First-principles data

At the PW6B95-D3(BJ)//ωB97X-D3(BJ) level, the gas-phase ligand exchange Nb(N(CH3)2)5 + AlH3 → NbH(N(CH3)2)4 + AlH2(N(CH3)2) (remark: not checked against measurements) shows a molar reaction enthalpy Δ_rH at T = 298 K of -33.5 kJ mol⁻¹.

At the optB88-vdW//rev-vdW-DF2 level, an adlayer of Cp on Pt(111) (1.69 nm² cell) (remark: not checked against measurements) shows an average formation energy per adsorbate with respect to CH4 and H2 gases, 0.6 adsorbates/nm² of 3.98 eV, an average formation energy per adsorbate with respect to CH4 and H2 gases, 1.2 adsorbates/nm² of 4.09 eV, an average formation energy per adsorbate with respect to CH4 and H2 gases, 1.8 adsorbates/nm² of 4.21 eV, an average formation energy per adsorbate with respect to CH4 and H2 gases, 2.4 adsorbates/nm² of 4.33 eV, an average formation energy per adsorbate with respect to CH4 and H2 gases, 3.0 adsorbates/nm² of 4.68 eV and an average formation energy per adsorbate with respect to CH4 and H2 gases, 4.1 adsorbates/nm² of 5.15 eV.

At the B2GP-PLYP-D3(BJ)//ωB97X-D3(BJ) level, the gas-phase EI fragmentation CrCl4 + e⁻ → [CrCl3]⁺ + Cl + 2e⁻ (remark: not checked against measurements; spin-contaminated) shows a thermochemical onset at 0 K of 12.65 eV.

According to transition-state theory on HSE06-D3(BJ)//r2SCAN+rVV10, the reaction [C4H9O3P]H* + MoCl5 → [C4H9O3P]MoCl4* + HCl at a full inhibitor layer of butylphosphonic acid (bound by BuPO3H2 + OH* → PC4H10O3* + H2O; 3.4 per nm²) on a-SiO2 slab with 4.1 surface OH per nm² (1.45 nm² cell, gas at 10 Pa) (remark: not checked against measurements; an unconfirmed saddle; one patch of a glass that a learned potential made; the slab has a lower form; with estimated vibrations) has an Arrhenius E_a of the reaction from the adsorbed state at 400 °C of 0.64 eV, a log10(k/s⁻¹) from the adsorbed state at 400 °C of 7.4 and a log10 of the reaction probability at 400 °C of -4.3.

At the r2SCAN + a Boltzmann size-effect model level, nickel monoboride (Cmcm) ((010) top surface, current along [100], single crystal with fully diffuse surfaces) (remark: not checked against measurements; its bulk resistivity comes from a calculation that missed its lab check) shows a ρ(295 K) of a square wire, w = h = 5 nm of 47.5 μΩ cm, a ρ(295 K) of a square wire, w = h = 10 nm of 28.9 μΩ cm and a ρ(295 K) of a square wire, w = h = 20 nm of 19.7 μΩ cm.

According to r²SCAN, AlN (wurtzite), In content 8.33% and Lu content 8.33% of cation sites (stress-free, one quasi-random Al40In4Lu4N48 cell) (remark: the same calculation in r2SCAN+rVV10 missed its lab check) has an in-plane optical dielectric constant (perpendicular to c) of 4.60 and an ε∞ (E ∥ c) of 4.79.

According to r2SCAN-D4/SMD//B3LYP-D4, the aqueous oxidation of the Si-Si bond of Si(SiH3)2F-SiH3 (a cluster model of silicon) by HO2⁻ (3 further explicit waters, etchant at 1 mol/L, multistep oxidation) (remark: this method missed its lab check; the change with temperature is unreliable; rough, as its top isn't a saddle) has a log10 of the per-bond transition state theory rate in s⁻¹ at 80 °C in 1 M etchant of 7.9.

At the LDA on r2SCAN geometries level, the coherent (111) twin boundary in zinc monoselenide (F-43m) (a rotation twin, with 10×10²⁰ free holes per cm³) (remark: not checked against measurements) shows a planar fault energy of 11.9 mJ/m².